Simulation summary

[BEEF-vdW] MoRuCoAl (space group Pmmm): density of states within about 0.2 eV of the Fermi energy = 0.569 states/eV per atom, avg. Fermi velocity vF = 4.061 10⁵ m/s, spin polarization near EF = 45.05 %, largest on-site spin moment = 1.238 Bohr magnetons, magnetocrystalline anisotropy energy (positive for an easy axis) = 0.076 meV/atom, Ku = 0.915 MJ/m³
[HSE06] Ru2NiAl3 (space group P4/mmm): density of states within about 0.2 eV of the Fermi energy = 0.265 states/eV per atom
[r²SCAN] Nb₆Si₂BC (space group C2/m): density of states within about 0.2 eV of the Fermi energy = 0.381 states/eV per atom
[PBEsol] Al5As2Sb3 (space group R-3m), +1% uniaxial strain along [0001]: density of states within about 0.2 eV of the Fermi energy = 0.382 states/eV per atom, strain-induced change in total energy = 0.526 meV/atom, applied uniaxial stress (σ > 0 for tension) = 0.792 GPa
[PBEsol] RuPd3GeSi3 (space group R3), on the lattice of RuCo3GeSi3: density of states within about 0.2 eV of the Fermi energy = 0.310 states/eV per atom
[MN15-L] A15 Nb₃Si (space group Pm3̄n), +2.4% [001] uniaxial strain, lateral dimensions fixed: density of states within about 0.2 eV of the Fermi energy = 1.208 states/eV per atom
[HISS] YSi2 (space group Fm-3m): density of states within about 0.2 eV of the Fermi energy = 0.435 states/eV per atom, avg. Fermi velocity vF = 9.852 10⁵ m/s, total-energy difference E − E_I41/amd = 895.9 meV/atom
[AM05] Pb₄Ge₃Sn (space group Cmm2), biaxial ε∥ = +2%, (100) plane: density of states within about 0.2 eV of the Fermi energy = 0.301 states/eV per atom
[r²SCAN] TaHg₅ (space group P4/mmm), using the TaAu₅ cell parameters: density of states within about 0.2 eV of the Fermi energy = 0.487 states/eV per atom
[LDA] Ag8Li (space group P-3m1): density of states within about 0.2 eV of the Fermi energy = 0.277 states/eV per atom
[HSE06] ZrTiAg₈ (space group C2/m): density of states within about 0.2 eV of the Fermi energy = 0.425 states/eV per atom
[r2SCAN+D3(BJ)] FeCl2F6 (space group R-3), at 3 GPa: density of states within about 0.2 eV of the Fermi energy = 0.573 states/eV per atom, spin polarization near EF = 99.99 %, largest on-site spin moment = 2.460 Bohr magnetons
[r²SCAN] ScHfFeGe₂ (space group C2/m): density of states within about 0.2 eV of the Fermi energy = 0.623 states/eV per atom, Hill-averaged shear modulus GH = 81.66 GPa, Young's modulus E in the Hill approximation = 205.4 GPa, Hill-averaged Poisson ratio = 0.258, longitudinal acoustic velocity (polycrystalline average) = 5.415 km/s, transverse acoustic velocity vT in polycrystalline form = 3.093 km/s
[LDA] Au₂ZnGeS₂Se₂ (space group Fmm2): density of states within about 0.2 eV of the Fermi energy = 0.084 states/eV per atom
[PBEsol] Pb₂ZnSTe₂ (space group I4/mmm), at 4.5 GPa: density of states within about 0.2 eV of the Fermi energy = 0.095 states/eV per atom
[HSE12] YCo2Ga2 (space group I4/mmm): density of states within about 0.2 eV of the Fermi energy = 0.338 states/eV per atom
[r²SCAN] HfTa₂Fe₃ (space group P4/mmm), using the NbTa₂Fe₃ cell parameters: density of states within about 0.2 eV of the Fermi energy = 0.581 states/eV per atom, spin polarization near EF = 60.00 %, Hill-averaged shear modulus GH = 90.45 GPa, Young's modulus E in the Hill approximation = 236.8 GPa, elastic stiffness constant C11 = 353.8 GPa, elastic stiffness constant C12 = 135.8 GPa
[MS2] HfZr₃NbN₅ (space group Imm2): density of states within about 0.2 eV of the Fermi energy = 0.357 states/eV per atom
[r²SCAN] SrZnSn (space group P-6m2), on the lattice of SrAgSn: density of states within about 0.2 eV of the Fermi energy = 0.502 states/eV per atom
[r²SCAN] post-perovskite iron(III) oxide (space group Cmcm), biaxial ε∥ = -2.4%, (001) plane: density of states within about 0.2 eV of the Fermi energy = 0.287 states/eV per atom, spin polarization near EF = 56.55 %, largest on-site spin moment = 4.092 Bohr magnetons, average in-plane normal stress (+ tensile, − compressive) = -8.160 GPa; vs lab value: unstrained Fe2O3 (hematite, R-3c): ordered moment = 4.9 μB (for Fe, bulk)
[LDA] NiCu₃Al (space group I4mm), at 5 GPa: density of states within about 0.2 eV of the Fermi energy = 0.419 states/eV per atom
[HSE12s] Ti₂TaAl (space group P4/mmm): density of states within about 0.2 eV of the Fermi energy = 0.719 states/eV per atom, avg. Fermi velocity vF = 4.505 10⁵ m/s
[mBEEF] Ca₈Pd (space group Fm3̄m) (remark: doubtful): density of states within about 0.2 eV of the Fermi energy = 0.782 states/eV per atom
[LDA] NbMn2Te6 (space group C2/m): density of states within about 0.2 eV of the Fermi energy = 0.525 states/eV per atom, spin polarization near EF = -43.90 %, largest on-site spin moment = 2.334 Bohr magnetons